{"compound": "Cd4S2SeTe", "space_group": "Amm2", "system": "Cd_Te^0, vs. pure elements, 32 atoms/cell", "method": "DFT-r2SCAN", "defect formation enthalpy ΔHf [eV]": 3.03}
{"compound": "Mo3S3SeTe2", "space_group": "Cm", "system": "neutral Te-on-S antisite (site 1 of 2), 36-atom cell", "method": "HSE06+D3(BJ)", "calculated widest gap in the density of states around EF [eV]": 1.144, "calculated HOMO-LUMO gap [eV]": 1.144}
{"compound": "Ag5Pt7", "space_group": "Cm", "system": "Ga_Pt (site 5 of 7), substitution level 1/21", "method": "DFT-r2SCAN", "unit-cell edge length a [Å]": 9.332, "cell length b [Å]": 2.778, "lattice parameter c [Å]": 14.96, "average distance from the dopant site to its 12 nearest neighbors [Å]": 2.821, "ΔV_atom/V_atom [%]": 0.007}
{"compound": "Ir7Ga", "space_group": "Fm-3m", "system": "Al substituting for Ga, 1 in 4", "method": "DFT-HSE06", "electronic DOS in a window of about ±0.4 eV centered on the Fermi energy [states/eV per atom]": 0.542}
{"compound": "SnCu2Au2", "space_group": "I4mm", "method": "SOGGA", "electronic DOS in a window of about ±0.4 eV centered on the Fermi energy [states/eV per atom]": 0.297}
{"compound": "HfSb2", "space_group": "I4/mcm", "system": "Ta substituting for Hf, 1 in 8", "method": "r²SCAN+SOC", "electronic DOS in a window of about ±0.4 eV centered on the Fermi energy [states/eV per atom]": 0.341}
{"compound": "Ti5Nb3C8", "space_group": "R3m", "system": "B_C (site 2 of 8), with 12.5% boron", "method": "vdW-DF", "electronic DOS in a window of about ±0.4 eV centered on the Fermi energy [states/eV per atom]": 0.268}
{"compound": "C15 Cr2Nb", "system": "Hf_Cr, with 25% hafnium", "method": "DFT-HSE06", "electronic DOS in a window of about ±0.4 eV centered on the Fermi energy [states/eV per atom]": 0.452}